Calculated properties

rubidium palladium carbide Rb₂PdC₂ (space group P3̄m1), compare: mixture by PBE against the same mixture -> formation energy from competing phases (GGA-PBE) 43 meV atom⁻¹
Sc₂CF₂ (space group P2₁/m) by r2SCAN+rVV10 -> theoretical density 3.79 g/cm³, cohesive energy Ec 6.29 eV atom⁻¹
cesium silver telluride CsAgTe (space group P6₃/mmc) by PBE -> average volume per atom 38.9 Å3/atom
Na2CrO4 (space group Fd-3m) by r2SCAN+U -> net magnetization 0.00 μB/atom
PtSi₂As₂ (space group P2₁) by r2SCAN+rVV10 -> calculated band gap 0.79 eV
rubidium tin arsenide Rb₂SnAs₂ (space group Ibam) by an optimally tuned hybrid with spin-orbit coupling -> calculated band gap 1.93 eV
Ce₄B₂Cl₅ (space group Immm) by r2SCAN -> net magnetization 0.00 μB/atom
MgMnV2O6 (space group P1) by r2SCAN -> formation energy per atom -2.60 eV atom⁻¹